crystal  system  functional  remark  shift of the onset of the O K-edge absorption (relative to the same atom without the defect) [eV]  shift of the centroid of the O K-edge absorption (relative to the same atom without the defect) [eV]
glassy InGaZnO4  O atom (neighbours Zn at 1.94 Å (which has 4 O), In at 2.07 Å (6 O), In at 2.18 Å (6 O), In at 2.34 Å (6 O); 3.59 Å from the defect) at an O vacancy (charge +2; the missing O was bonded to 2 Ga and 1 Zn; nearest metals Zn at 1.9 Å, Ga at 2.1 Å, Ga at 2.7 Å, In at 3.6 Å and Ga at 3.8 Å)  r2SCAN with a full core hole  such values missed their lab check; a learned potential made the glass; includes a lasting rearrangement of the glass  -0.34  0.53
amorphous mixed oxide of indium, gallium and zinc in the atomic proportions 4:1:1  O atom (neighbours Ga at 1.91 Å (which has 4 O), Zn at 2.04 Å (4 O), In at 2.14 Å (5 O), In at 2.21 Å (6 O); 3.8 Å from the defect) at an O vacancy (charge +2; the missing O was bonded to 2 In, 1 Ga and 1 Zn; nearest metals Ga at 2.3 Å, In at 2.3 Å, In at 2.5 Å, Zn at 2.7 Å and In at 3.6 Å)  r2SCAN with a full core hole  such values missed their lab check; a learned potential made the glass; includes a lasting rearrangement of the glass  0.40  -0.05
a-InGaO (In:Ga = 1:1)  O atom (neighbours Ga at 1.93 Å (which has 4 O), In at 2.08 Å (5 O), In at 2.22 Å (6 O), In at 2.32 Å (6 O); 2.05 Å from the defect) at an O vacancy (charge +2; the missing O was bonded to 4 In; nearest metals In at 2.1 Å, In at 2.2 Å, In at 2.5 Å, In at 2.7 Å and Ga at 3.7 Å)  r2SCAN with a full core hole  such values missed their lab check; a learned potential made the glass  0.13  -0.13
amorphous In-Ga-Zn oxide (In:Ga:Zn = 1:2:1)  O atom (of a hydroxyl; neighbours Zn at 1.99 Å (which has 4 O), Zn at 2.03 Å (4 O), Zn at 2.09 Å (4 O); H at 0.967 Å; 0.97 Å from the defect) at interstitial H (charge +1; as a hydroxyl; nearest metals Zn at 2.5 Å, Zn at 2.5 Å, Zn at 2.5 Å, Ga at 3.2 Å and Ga at 3.2 Å)  LAK with a full core hole on r2SCAN geometries  such values missed their lab check; a learned potential made the glass  0.96  0.56
amorphous In-Ga-Zn oxide (In:Ga:Zn = 1:1:4)  O atom (neighbours Zn at 1.91 Å (which has 4 O), Zn at 1.93 Å (4 O), Zn at 2.02 Å (3 O), Zn at 2.14 Å (3 O); 2.83 Å from the defect) at an O vacancy (charge 0; the missing O was bonded to 4 Zn; nearest metals Zn at 1.7 Å, Zn at 1.9 Å, Zn at 1.9 Å, Zn at 3.0 Å and In at 3.4 Å)  r2SCAN with half a core hole  such values missed their lab check; a learned potential made the glass  -0.91  -0.23
amorphous In-Ga-Zn oxide (In:Ga:Zn = 3:1:1)  O atom (neighbours Ga at 1.87 Å (which has 4 O), In at 2.20 Å (5 O), In at 2.26 Å (3 O), In at 2.43 Å (6 O); 3.08 Å from the defect) at an O vacancy (charge 0; the missing O was bonded to 2 In and 1 Zn; nearest metals In at 1.3 Å, In at 2.2 Å, Zn at 2.8 Å, Ga at 3.2 Å and In at 3.5 Å)  LAK with a full core hole on r2SCAN geometries  such values missed their lab check; a learned potential made the glass; includes a lasting rearrangement of the glass  -0.25  -0.67
amorphous mixed oxide of indium, gallium and zinc in the atomic proportions 2:1:1  O atom (neighbours Zn at 1.86 Å (which has 3 O), In at 2.19 Å (5 O), In at 2.28 Å (5 O), In at 2.47 Å (6 O); 3.86 Å from the defect) at an O vacancy (charge 0; the missing O was bonded to 3 In and 1 Ga; nearest metals In at 1.5 Å, In at 1.9 Å, Ga at 2.4 Å, In at 2.8 Å and Zn at 3.2 Å)  r2SCAN with a full core hole  such values missed their lab check; a learned potential made the glass; includes a lasting rearrangement of the glass  0.14  -0.53
glassy In2O3  O atom (neighbours In at 2.13 Å (which has 5 O), In at 2.24 Å (5 O), In at 2.29 Å (5 O), In at 2.52 Å (6 O); 2.71 Å from the defect) at an O vacancy (charge +2; the missing O was bonded to 3 In; nearest metals In at 2.2 Å, In at 2.4 Å, In at 2.6 Å, In at 3.2 Å and In at 3.6 Å)  LAK with a full core hole on r2SCAN geometries  such values missed their lab check; a learned potential made the glass  0.12  0.14
amorphous In-Ga-Zn oxide (In:Ga:Zn = 1:1:2)  O atom (of a hydroxyl; neighbours Zn at 1.98 Å (which has 4 O), In at 2.19 Å (5 O), In at 2.53 Å (6 O); H at 0.970 Å; 0.97 Å from the defect) at interstitial H (charge +1; as a hydroxyl; nearest metals Zn at 2.3 Å, In at 2.6 Å, In at 2.8 Å, Ga at 2.8 Å and Zn at 3.3 Å)  r2SCAN with a full core hole  such values missed their lab check; a learned potential made the glass  2.24  0.83
amorphous mixed oxide of indium, gallium and zinc in the atomic proportions 1:3:2  O atom (neighbours Ga at 1.81 Å (which has 3 O), Ga at 1.90 Å (4 O), Zn at 2.09 Å (4 O); 2.7 Å from the defect) at an O vacancy (charge +2; the missing O was bonded to 2 Ga and 1 Zn; nearest metals Ga at 2.3 Å, Zn at 2.7 Å, Ga at 3.2 Å, Ga at 3.4 Å and Zn at 3.5 Å)  r2SCAN with a full core hole  such values missed their lab check; a learned potential made the glass  -1.27  -0.18
glassy Ga2O3  O atom (neighbours Ga at 1.84 Å (which has 4 O), Ga at 1.96 Å (5 O), Ga at 2.04 Å (4 O); 2.48 Å from the defect) at an O vacancy (charge 0; the missing O was bonded to 3 Ga; nearest metals Ga at 1.4 Å, Ga at 1.6 Å, Ga at 2.1 Å, Ga at 3.0 Å and Ga at 3.4 Å)  r2SCAN with a full core hole  such values missed their lab check; a learned potential made the glass  -0.51  -0.28
a-InZnO (In:Zn = 1:3)  O atom (of a hydroxyl; neighbours Zn at 1.98 Å (which has 4 O), Zn at 2.09 Å (4 O), Zn at 2.13 Å (5 O); H at 1.026 Å; 1.03 Å from the defect) at interstitial H (charge +1; as a hydroxyl; nearest metals Zn at 2.3 Å, Zn at 2.3 Å, Zn at 2.5 Å, Zn at 2.5 Å and In at 2.6 Å)  r2SCAN with half a core hole  such values missed their lab check; a learned potential made the glass  1.93  1.38